DFT results

monoclinic ZnAl2SiN4 [P21]; r2SCAN meta-GGA; κL along the highest-κ direction at 300 K (r2SCAN, BTE): 64.67 W/m-K